formula & system & functional & remark & base-10 logarithm of the rate constant (s⁻¹) at 300 °C, with the adsorbed state as the initial state & base-10 logarithm of the rate constant (s⁻¹) at 400 °C, with the adsorbed state as the initial state \\
\hline
α-cristobalite SiO2(101) with 4.9 single silanols per nm² & reaction O-SiH2I* + H2O → O-SiH2(OH)* + HI (co-reactant's ligand exchange; following O-H* + SiH2I2 → O-SiH2I* + HI; the grafted Si is bonded to one O of the surface), 1.63 nm² cell & transition-state theory on HSE06-D3(BJ)//r2SCAN+rVV10 & r2SCAN+rVV10 missed its lab check on barriers & 6.6 & 7.4 \\